Computed values

| crystal | space group | functional | result |
|---|---|---|---|
| RbTlHg2Br8 | P-1 | r²SCAN+rVV10 | Hg 5d-band center vs. VBM (occupied states) -5.73 eV; per-atom electron population of the occupied Br(4p) states 5.4; Br 4p-band center vs. VBM (occupied states) -1.42 eV |
| Sc6SbP2Se3 | C2/m | r2SCAN | spectral position of the reflectivity minimum 700 nm; reflectivity at the dip 29 % |